{"formula": "two-atom system of uncharged Ge and Br in free space", "case": "lowest electronic state found, head-on collision, by centre-of-mass energy", "xc": "scalar-relativistic LDA", "remark": "not checked against measurements", "r_min(E = 1000 eV) [Å]": 0.601, "r_min(E = 3000 eV) [Å]": 0.4182}
{"formula": "two-atom system of uncharged P and Pt in free space", "case": "lowest electronic state found, head-on collision, by centre-of-mass energy", "xc": "scalar-relativistic Hartree-Fock", "remark": "not checked against measurements", "r_min(E = 300 eV) [Å]": 0.823, "r_min(E = 1000 eV) [Å]": 0.585, "r_min(E = 3000 eV) [Å]": 0.4106}
{"formula": "two-atom system of uncharged Sb and Cs in free space", "case": "lowest electronic state found, head-on collision, by centre-of-mass energy", "xc": "scalar-relativistic ωB97M-V", "remark": "not checked against measurements", "r_min(E = 1000 eV) [Å]": 0.748, "r_min(E = 3000 eV) [Å]": 0.536}
{"formula": "two-atom system of uncharged F and Cu in free space", "case": "lowest electronic state found, head-on collision, by centre-of-mass energy", "xc": "scalar-relativistic r2SCAN", "remark": "not checked against measurements", "r_min(E = 1 eV) [Å]": 1.297, "r_min(E = 3 eV) [Å]": 1.251, "r_min(E = 10 eV) [Å]": 1.147, "r_min(E = 30 eV) [Å]": 0.995, "r_min(E = 100 eV) [Å]": 0.781, "r_min(E = 300 eV) [Å]": 0.579}
{"formula": "two-atom system of uncharged Ti and Ru in free space", "case": "lowest electronic state found, head-on collision, by centre-of-mass energy", "xc": "scalar-relativistic LDA", "remark": "not checked against measurements", "r_min(E = 1000 eV) [Å]": 0.586, "r_min(E = 3000 eV) [Å]": 0.4037}
{"formula": "two-atom system of uncharged Cu and Hf in free space", "case": "lowest electronic state found, head-on collision, by centre-of-mass energy", "xc": "scalar-relativistic r2SCAN", "remark": "not checked against measurements; lacks spin-orbit coupling, which matters here", "r_min(E = 1 eV) [Å]": 1.833, "r_min(E = 3 eV) [Å]": 1.723, "r_min(E = 10 eV) [Å]": 1.528, "r_min(E = 30 eV) [Å]": 1.312, "r_min(E = 100 eV) [Å]": 1.068}
{"formula": "an isolated pair of neutral K and W atoms", "case": "lowest electronic state found, head-on collision, by centre-of-mass energy", "xc": "scalar-relativistic PBE0", "remark": "not checked against measurements", "r_min(E = 300 eV) [Å]": 0.841, "r_min(E = 1000 eV) [Å]": 0.606, "r_min(E = 3000 eV) [Å]": 0.4297}
{"formula": "two-atom system of uncharged Co and Rb in free space", "case": "lowest electronic state found, head-on collision, by centre-of-mass energy", "xc": "scalar-relativistic ωB97M-V", "remark": "not checked against measurements", "r_min(E = 1 eV) [Å]": 2.044, "r_min(E = 3 eV) [Å]": 1.805, "r_min(E = 10 eV) [Å]": 1.521, "r_min(E = 30 eV) [Å]": 1.271, "r_min(E = 100 eV) [Å]": 1.011, "r_min(E = 300 eV) [Å]": 0.801}
{"formula": "two-atom system of uncharged Be and Mo in free space", "case": "lowest electronic state found, head-on collision, by centre-of-mass energy", "xc": "scalar-relativistic ωB97M-V", "remark": "not checked against measurements", "r_min(E = 1000 eV) [Å]": 0.3528, "r_min(E = 3000 eV) [Å]": 0.211}
{"formula": "two-atom system of uncharged O and Hg in free space", "case": "lowest electronic state found, head-on collision, by centre-of-mass energy", "xc": "scalar-relativistic MP2", "remark": "not checked against measurements", "r_min(E = 1 eV) [Å]": 1.611, "r_min(E = 3 eV) [Å]": 1.509, "r_min(E = 10 eV) [Å]": 1.346, "r_min(E = 30 eV) [Å]": 1.158, "r_min(E = 100 eV) [Å]": 0.923, "r_min(E = 300 eV) [Å]": 0.707}
{"formula": "two-atom system of uncharged Nb and In in free space", "case": "lowest electronic state found, head-on collision, by centre-of-mass energy", "xc": "scalar-relativistic CCSD(T)", "remark": "not checked against measurements", "r_min(E = 1 eV) [Å]": 2.129, "r_min(E = 3 eV) [Å]": 2.009, "r_min(E = 30 eV) [Å]": 1.506, "r_min(E = 100 eV) [Å]": 1.200, "r_min(E = 300 eV) [Å]": 0.937, "r_min(E = 1000 eV) [Å]": 0.698}
{"formula": "two-atom system of uncharged Ba and Ir in free space", "case": "lowest electronic state found, head-on collision, by centre-of-mass energy", "xc": "scalar-relativistic CCSD(T)", "remark": "not checked against measurements; less sure, as one determinant describes the pair poorly", "r_min(E = 1000 eV) [Å]": 0.772, "r_min(E = 3000 eV) [Å]": 0.569}